According to hybrid DFT (HSE06), InAl2B2As5 [P1] (P1 order with 50% unlike pairs) has a calculated bandgap of 1.09 eV.
At the DFT (PBEsol) level, LuNi₆Se₈ [Fm3̄m, no. 225] shows an E_f of -0.28 eV per atom.
At the MS-B86bl level, Sn2SeO5 [P-421c] (remark: doubtful) shows a directional harmonic mean hole mass ⟨1/mh*⟩⁻¹ of 2.333 mₑ.
According to DFT (PBEsol), CuLa [P6₃/mmc, no. 194] has an E_f of -0.09 eV per atom.
According to DFT (r2SCAN), MoO₂Zn [R3̄m, no. 166] has an electronic density of states near the Fermi level (within about 0.2 eV) of 0.434 states/eV per atom and a Fermi velocity averaged over the Fermi surface of 5.677 10⁵ m/s.
At the rSCAN level, ordered PtGe₀.₅Si₀.₅ [P4/nmm, no. 129] shows a calculated bandgap of 0.00 eV.
At the DFT (PBEsol) level, Fe₂Ni₂PdPt₂ [C2/m, no. 12] (under uniaxial strain of +1% in the [001] direction, other dimensions fixed) shows an electronic density of states near the Fermi level (within about 0.2 eV) of 0.911 states/eV per atom, a spin polarisation near the Fermi level of -52.24 %, a highest spin magnetic moment among all atomic sites of 2.866 μB, a strain energy of 1.185 meV/atom and a longitudinal stress in uniaxial tension (+) or compression (−) of 3.167 GPa.
At the DFT (r2SCAN) level, MnN₂W [P6₃/mmc, no. 194] (remark: doubtful) shows an E_f of -0.56 eV per atom.
According to DFT (PBEsol), BiF₆Mo [R3̄, no. 148] has a magnetic moment per atom of 0.38 Bohr magnetons per atom.
At the DFT (PBEsol) level, CoNi₇ [Fm3̄m, no. 225] ((001) in-plane biaxial strain of -0.5%) shows a ρ of 9.444 g/cm³, a mean NN distance of 2.435 Å, a shortest Co nearest-neighbour distance of 2.435 Å, a maximum distance from Co to its first-shell neighbors of 2.449 Å and a strain along the (001) plane normal of 0.571 %.
According to rVV10, Co₂Ga₂Se₅ [P3̄m1, no. 164] has a ρ of 5.590 g/cm³, a mean NN distance of 2.468 Å, a cell length a of 3.777 Å, a lattice parameter c of 15.68 Å and an average distance from the Co site to its 6 nearest neighbors of 2.542 Å.
At the DFT (r2SCAN) level, Cl₆KNiY [P312, no. 149] shows a magnetic moment per atom of 0.22 Bohr magnetons per atom.